Computed values

PET-OMAD-S (machine-learned potential) gives Tl6MoO12 [R-3] a bulk modulus K of 127 GPa.
GFN1-xTB (tight binding) gives PbSi3CGe3 [Pmm2] (remark: doubtful: the gap is so narrow that the bands may be crossed or inverted) a calculated direct gap Eg,dir of 0.275 eV.
PBE0 predicts that ScAlN2 [R-3m] (at 2.5 GPa) has a calculated band gap of 2.62 eV.
MACE-MPA-0 (machine-learned potential) predicts that Ta4AlC2As [P-6m2, hexagonal] (remark: without LO-TO splitting) has a highest phonon wavenumber at q = 0 (without LO–TO splitting) of 544 cm⁻¹.
r²SCAN predicts that Ga3AlAsSb3 [Cm] has a min. optical phonon freq. at Γ (imag. as negative) of 50.99 cm⁻¹.
PET-OMAD-S+D3(BJ) (machine-learned potential) predicts that ordered GaTe0.5Se0.5 [P-6m2, hexagonal] (+1.2% uniaxial strain parallel to [11-20]) (remark: without LO-TO splitting) has a highest phonon wavenumber at q = 0 (without LO–TO splitting) of 295 cm⁻¹.
PBEsol predicts that SrBaAgBi [F-43m, cubic] (lattice fixed to that of SrCaAgBi) (remark: doubtful) has a N(E) within ~0.2 eV of EF of 0.078 states/eV per atom.
HSE06 predicts that Ba2ErPO6 [Fm-3m, cubic] (remark: doubtful: the run may have ended in a false, metastable or unconverged electronic or spin state) has a calculated band gap of 0.00 eV.
HSE06 gives TaCuCo4 [F-43m, cubic] a magnetization M of 1.04 Bohr magnetons per atom.
r²SCAN gives PdNiSn4 [P4/mmm] (on the lattice of PdAuSn4) a calculated band gap of 0.00 eV.
evGW0@r²SCAN gives Sc2InGaN4 [C2/m] a calculated band gap of 3.08 eV.
r²SCAN gives ordered InP0.5As0.5 [R3m, rhombohedral] ((0001) plane strained biaxially by +1%) a cell parameter a of 4.290 angstrom, a lattice parameter c of 41.39 angstrom, a ρ of 5.068 g cm⁻³, an average nearest-neighbour interatomic distance of 2.595 angstrom, a minimum distance from In to its nearest neighbors of 2.562 angstrom and a maximum first-shell bond length around indium of 2.644 angstrom.